## stannite Cu2HgSiTe4 in I-42m, Bi_Cu defect, substituted fraction x = 1/8
r2SCAN+rVV10 results
remark: doubtful: it includes the strain energy of another functional's geometry
substitution energy: 2.47 eV

## KCd2F5 in Immm, (100) surface, 3.5 Å film
HSE06 results
ionization potential: 8.21 eV